Crystal & Symmetry & Functional & Bulk modulus [GPa] \\
\hline
HgMg3TeSe3 & R3m & GGA-PBEsol & 45 \\